When GaN(10-10) with one OH on each top Ga and one H on each top N, after 2.0 OH per nm² are replaced by Br (0.99 nm² cell) is calculated with r²SCAN+rVV10 (remark: from a provisional projection), the mean Br-Ga ICOHP (added Br bonded to 1 Ga) is -6.17 eV and the mean Br-Ga bond order ICOBI (added Br bonded to 1 Ga) is 0.85.